Simulation summary

At the transition-state theory on rev-vdW-DF2 on r2SCAN+rVV10 geometries level, a single S atom on pristine freestanding graphene (remark: not checked against measurements; bonds of the sheet break open; the atom probably desorbs more easily than it passes; rough, by a factor of ten or more; no tunnelling) shows a decadic logarithm of the rate coefficient in s⁻¹ for surmounting the through-sheet barrier from the landing site at 25 °C of -143.6 and a decadic logarithm of the rate coefficient in s⁻¹ for surmounting the through-sheet barrier from the landing site at 400 °C of -56.8.
According to DD-PBE0 on HSE06 geometries, a complex of a nitrogen-for-oxygen substitution and a silicon-for-hafnium substitution (N_O–Si_Hf) in orthorhombic HfO₂ [Pca2₁] (charge 0, spin 1/2, on the O site with 3 Hf at a mean 2.10 Å, about C1 symmetry, nucleus: O with 1 Si at 1.97 Å and 3 Hf at 2.14 to 2.30 Å, 2.64 Å from the atom with the most spin) (remark: this charge is never the stable one; the electron may be partly the host's own) has an isotropic ¹⁷O HFCC of -8.40 MHz, a ¹⁷O anisotropic hfi parameter (A∥ − a)/2 of -4.21 MHz, a ¹⁷O CQ of -1.80 MHz and an integrated spin magnetization in the atom's Voronoi volume of 0.024 electrons.
At the PBEsol on HSE06 geometries level, a complex of a sodium-for-magnesium substitution and a titanium-for-magnesium substitution (Na_Mg–Ti_Mg) in MgO (charge -1, spin 1, about C2v symmetry, nucleus: O with 6 Mg at 2.10 to 2.11 Å, 4.69 Å from the atom with the most spin, mean of 4 alike) shows an isotropic ¹⁷O HFCC of -1.10 MHz, a ¹⁷O anisotropic hfi parameter (A∥ − a)/2 of -0.13 MHz, a ¹⁷O CQ of 0.04 MHz and an integrated spin magnetization in the atom's Voronoi volume of 0.001 electrons.
At the HISS level, C on Si's site next to F on O's site in alpha-quartz SiO2 [P3221] (net spin 0 μB at charge +1 and 1 μB at charge 0, in a metastable form at charge +1) (remark: it has rearranged away from the named sites; other motions may carry the capture; such barriers missed their lab check, and real ones can be far lower) shows a non-radiative electron-capture barrier by Marcus theory, starting from charge state +1 of 0.10 eV.
According to PBEsol on r2SCAN+rVV10 geometries, Nb-doped KTaO₃ perovskite (4 Nb replacing Ta per 8 f.u.) (unstressed Cc phase, one quasi-random configuration, a ≤ b ≤ c in the pseudocubic frame) (remark: not checked against measurements) has an a-axis Born effective charge averaged over the K atoms of 1.16 e, a mean Born effective charge Z*bb of K of 1.16 e, a mean Z*cc(K) of 1.16 e, an a-axis Born effective charge averaged over the Ta atoms of 8.66 e, a mean Born effective charge Z*bb of Ta of 8.64 e and a mean Z*cc(Ta) of 8.64 e.
At the r2SCAN+rVV10 level, a loss peak (mostly the antisymmetric Si-H stretch of SiH2 bonded to two Ge) in the infrared difference spectrum (after less before, reacting groups only, field normal to the surface, 20 cm-1 line width) of the step SiH2* → SiH* + H* (bridging neighbouring atoms of two dimers in one row (Ge and Ge)) on otherwise unpassivated Si(001)-2×1 with one Ge surface layer (2.4 nm² surface cell) (remark: not checked against measurements; the product may have lower forms) shows an IR intensity loss per cell (equivalent single line of the same peak height) of 36 km/mol.
At the HISS level, a V_O–N pair near the amorphous Al₂O₃/1L WSe₂ heterointerface (d_int = 1.7 Å (in a-Al₂O₃, from interface #1)) (remark: one site in one model; not checked against measurements) shows an Eb(N) at constant q = +1 (vs. free N atom, Eb > 0 means bound) of 4.28 eV, an Eb(N) at constant q = 0 (vs. free N atom, Eb > 0 means bound) of 4.48 eV, an E_bind (free N atom reference, >0 = bound), EF at midgap of single-layer WSe₂ of 5.51 eV and an Eb (>0 bound, free N atom reference) with EF at the CBM of ML WSe₂ of 6.42 eV.
According to hybrid DFT (HSE06), hydrogen interstitial near the heterointerface of an amorphous La₂O₃ film on amorphous SiO₂ (host a-SiO₂, depth from interface 1: 4.2 Å, bonded neighbors: 1 O at q = +1, 1 Si at q = -1) (remark: one site in one model; this method missed its lab check) has a Fermi contact coupling of 1H at the atom carrying the most spin, charge state 0 of 1451.6 MHz.
At the harmonic transition-state theory on rev-vdW-DF2 level, the reaction MoH2(EtCp)2* → MoH2(cyclo[C(CHCH3)CHCHCHCH])(EtCp)* + H* on Mo(110) precovered with 1.7 (EtCp) per nm² (supercell area of 1.75 nm²) (remark: this method missed its lab check on clean surfaces' barriers; may be too fast, as any rise to the separated fragments isn't counted) shows a common logarithm of the reaction probability per surface collision from the gas phase at 300 °C, layer blocking not included of 0.0.
According to r2SCAN+rVV10//rev-vdW-DF2, C₂H₅ on Ir(111) in the presence of preadsorbed Cp (1.9 × 10¹⁴ cm⁻²) (supercell area of 1.61 nm²) (remark: the same calculation in rev-vdW-DF2 missed its lab check on clean surfaces; the layer has a lower arrangement that the search missed; the clean surface's cell may differ in width) has an adsorption energy penalty vs. the clean surface (positive = weaker binding) of 0.00 eV.
At the harmonic transition-state theory on RPBE//rev-vdW-DF2 level, Ru(cyclo[CH₂CHCHCHCHCH])(a) → Ru(a) + cyclo[CH₂CHCHCHCHCH](a) on the Ru(10-15) facet precovered by O at 11.8 per nm² (supercell area of 1.35 nm²) (remark: the layer rearranges into a higher form than its reference, and a lower one may exist; the barrier may be too high, as the path starts above the reactants' lowest state; the search may have missed a lower arrangement of the layer; a lower path may have been missed; only an estimate, as no saddle converged) shows a log10(kf/s⁻¹) at 200 °C of -2.3, a log10(kf/s⁻¹) at 300 °C of 0.3 and a log10(kf/s⁻¹) at 400 °C of 2.2.
At the HSE06 on r2SCAN+rVV10 geometries level, Sr+Mo co-substituted HfO₂ with the tetragonal P42/nmc structure (cation-site fractions: 6.25% Sr, 6.25% Mo) (no applied stress, one SQS realization with cell contents Hf₂₈Sr₂Mo₂O₆₄) (remark: the same calculation in r2SCAN+rVV10 missed its lab check; the tetragonal cell is distorted, and is tetragonal only on average) shows an energy relative to the polar orthorhombic Pca2_1 phase of -18.2 meV per formula unit.
At the DD-PBE0 on r2SCAN geometries level, an extra Ni atom in amorphous Y2Si2O7 (charge 0, mean over cells) (remark: not checked against measurements; a learned potential made the glass; an electronic state is unsure; may be too low, as a lower state was found) shows an energy barrier to migrate 10 Å from the most stable site of 1.67 eV.
At the r2SCAN + T-matrix and Boltzmann transport level, V on In's site in wurtzite InN [P63mc] (charge +2, no free-carrier scattering, 1e20 defects/cm³, averaged over directions) (remark: this method missed its lab check on dopants that give free carriers; the defect's scattering is probably a little low; the change in the bonds probably reaches beyond the atoms calculated) shows a reduction in lattice thermal conductivity at room temperature of 50 % and an excess thermal resistivity at room temperature of 8.6 m K/kW.
According to hybrid DFT (HSE06), substitutional copper (Cu_In) near the interface in an amorphous HfO₂-on-In₂O₃ stack, both layers amorphous (d_int = 3.2 Å (in a-In₂O₃, from interface #1)) (remark: one site in one model; shallow levels aren't counted; includes a wider rearrangement of the stack) has a most stable defect charge state with the Fermi energy at the amorphous In₂O₃ valence-band edge of 4 e and a q at EF = E_CBM of amorphous In₂O₃ of -1 e.
At the optB88-vdW//rev-vdW-DF2 level, the reaction (CH₃)₂NNH₂* → N(CH₃)₂* + NH₂* on Rh(111) precovered with 1.9 (EtCp) per nm² (supercell area of 1.57 nm²) (remark: the same calculation in rev-vdW-DF2 missed its lab check on clean surfaces' barriers) shows an ETS − EIS, with the adsorbed reactant as initial state of 0.26 eV.
According to r2SCAN+rVV10, a shorted capacitor of polar (Pca21) Hf0.5Zr0.5O2 (001) between Ta-ended TaN(111) electrodes (8 cation planes thick, ordered alloy, rock-salt TaN strained to fit the film, abrupt single-domain model, polarization counted from cubic fluorite, with 1 O added for each outermost cation at its top interface, polarized away from the top interface, at the interface that the polarization points toward) (remark: not checked against measurements) has an areal density of contacts between oxygen in the film and tantalum in the electrode of 11.4 per nm², a minimum distance between O in the film and Ta in the electrode of 2.03 Å, a mean separation of film O and electrode Ta atoms in contact across the interface of 2.14 Å, an areal density of contacts between zirconium in the film and tantalum in the electrode of 16.4 per nm², a minimum distance between Zr in the film and Ta in the electrode of 2.87 Å and a mean separation of film Zr and electrode Ta atoms in contact across the interface of 3.36 Å.
According to r2SCAN+rVV10, C/O co-substituted wurtzite-type AlN with anion fractions x_C = 4.17% and x_O = 4.17% (free of stress, Al₄₈C₂N₄₄O₂ per cell, coherent 180° polarization switching through the hexagonal layered form) has an average anion displacement during polarization switching, measured against the cations of 1.174 Å and an effective charge of an anion over its travel of -2.97 e.
At the rev-vdW-DF2 level, Co on W's site beside an adatom of H in free-standing monolayer 2H-WSe2 (remark: not checked against measurements) shows a formation energy when neutral (from hcp Co, H2 gas and bcc W) of 2.91 eV.
At the PBEsol ΔSCF on r2SCAN+rVV10 geometries level, a Cl atom (bonded to H, and to Si of the surface) of intact adsorbed HCl on clean (10-10) surface of β-Si₃N₄ (adsorbed at a surface density of 0.76 × 10¹⁴ per cm²) (remark: not checked against measurements; at best metastable, as a reacted form is lower; less sure, as electrons probably drifted into a level that the hole pulls down) shows a chemical shift ΔEb of the chlorine 2p3/2 binding energy relative to chlorine bonded to hydrogen in HCl vapour of 0.59 eV.
At the rev-vdW-DF2 level, Si₃H₈ on Si-terminated TaSi₂(10-12) with 3.9 preadsorbed N(CH₃)₂ per nm² (supercell area of 1.53 nm²) (remark: this method missed its lab check on clean surfaces; an adsorbed state may be short-lived; it may split as it lands) shows an adsorption energy (negative values indicate binding) of -0.44 eV.
At the HSE06 on r2SCAN+rVV10 geometries level, Pca2₁ ZrO₂ with 6.25% Tm on cation sites, compensated by vacancies on 1.56% of O sites (fully relaxed, one Zr₃₀Tm₂O₆₃ SQS, lowest unconstrained polarization switching pathway found for 32 f.u.) (remark: not checked against measurements) shows a switching barrier Eb of 27.3 meV per formula unit.
According to DFT-PBEsol, HfO₂:La (6.25 cat%) in the monoclinic P21/c phase with compensating V_O on 1.56% of sites (+1% biaxial strain relative to the polar phase's (111) plane, lowest-energy orientation for this phase, one Hf₃₀La₂O₆₃ SQS cell) (remark: not checked against measurements) has an energy above the polar Pca2_1 film of 26.1 meV per formula unit.
At the DFT-PBEsol level, a single Pd adatom at a B step (with a triangular microfacet) of Pt(111) (remark: the same calculation in r2SCAN+rVV10 missed its lab check on barriers) shows an activation energy for adatom hopping on the upper terrace of 0.205 eV, a hopping activation energy along the base of the step of 0.515 eV, a hopping barrier for interlayer transport down the step, measured from the upper-edge site of 0.637 eV, an Ehrlich-Schwoebel (ES) barrier, hopping mechanism, as descent saddle minus terrace saddle of 0.309 eV, a step-descent barrier by exchange, from the upper step edge of 0.882 eV and an Ehrlich–Schwöbel barrier via atomic exchange (saddle-point energy at the step minus that on the terrace) of 0.554 eV.
According to r2SCAN+rVV10//rev-vdW-DF2, CH3CH2CH2C adsorbed on Al/Ru-terminated RuAl(110) (remark: the same calculation in rev-vdW-DF2 missed its lab check; the slab's lower magnetic state isn't used) has a formation energy with CH₄(g) and H₂(g) as reference states of 2.26 eV.
According to DD-r2SCAN, a complex of a carbon-for-nitrogen substitution and an oxygen-site vacancy (C_N–V_O) in orthorhombic Si₂N₂O [Cmc2₁] (ground-state structure at each charge state q) (remark: not checked against measurements) has a relaxation volume in charge state 0 of -3.8 Å³.
According to B3LYP-D4/C-PCM, TS2 (Ti–O bond cleavage, TiO₂ model cluster Ti(OH)₃-OTi(OH)₃, aqueous Cl⁻ etchant) (3 further explicit waters, etchant at 1 mol/L, a path on which the metal first binds the new group; at this point: Ti-O breaks) has a titanium–oxygen separation along the bond to the leaving group of 3.113 Å and an imaginary frequency magnitude of 48 cm⁻¹.
At the r2SCAN ΔSCF on HSE06 geometries level, an N atom (bonded to 3 Si at 1.71 to 1.83 Å; 4.8 Å from the defect's centre; 5.3 Å into the amorphous Si3N4 from the interface at the N face (000-1) of GaN) at an N vacancy (charge -1; 5.1 Å into the amorphous Si3N4 from the interface at the Ga face (0001) of GaN) in a stack of Si3N4 on the polar faces of GaN (remark: atoms' shifts narrowly missed their lab check; one small model of the interface; includes a wider rearrangement of the stack; atoms move off their sites; a lower structure may be missing; includes this model's interface dipole) shows a N 1s core-level shift relative to the mean binding energy inside defect-free GaN of -0.30 eV.
At the r2SCAN on HSE06 geometries level, interstitial Mo in wurtzite GaN [P63mc] (charge +3, spin 3/2, about Cs symmetry, nucleus: N with 3 Ga at 1.95 to 1.98 Å and 1 Mo at 2.04 Å, 2.04 Å from the atom with the most spin) shows a ¹⁴N NQCC of -1.18 MHz and an integrated spin magnetization in the atom's Voronoi volume of 0.192 electrons.
At the BEEF-vdW on rev-vdW-DF2 geometries level, an ordered monolayer of the phosphonic acid C11H23O3P (R-PO(OH)2 → RPO3H* + ½ H2, R = undec-10-enyl) on bare (111)-oriented gold surface (remark: this kind of calculation missed its lab check; without the herringbone reconstruction) shows an energetically most favorable coverage on a per-molecule basis (out of 3.43, 3.92 and 4.58) of 3.43 molecules/nm².
At the DD-PBE0 on HSE06 geometries level, a complex of a lithium-for-gallium substitution and a titanium-for-gallium substitution (Li_Ga–Ti_Ga) in beta-Ga₂O₃ (charge +2, spin 3/2, on the Ga site with 4 O at a mean 1.84 Å and the Ga site with 6 O at a mean 2.00 Å, about Cs symmetry, nucleus: Ga with 4 O at 1.82 to 1.89 Å, 3.54 Å from the atom with the most spin, mean of 2 alike) (remark: the ground state is unsure; the isotropic part lacks core polarization) shows a gallium-69 contact hyperfine constant of -25.8 MHz and a b(⁶⁹Ga) (axial hf term, A∥ = a + 2b) of 0.42 MHz.
At the HISS level, the N_2O≡Si• dangling bond with added H, near the Si₂N₂O/Si(001) interface (d_int = 3.4 Å (in a-Si₂N₂O, from interface #2)) (remark: one site in one model; a lower structure may be missing; not checked against measurements) shows a reaction energy ΔE for passivation with a reservoir of H₂ molecules (Fermi level in the middle of the silicon band gap, negative when exothermic) of -0.25 eV.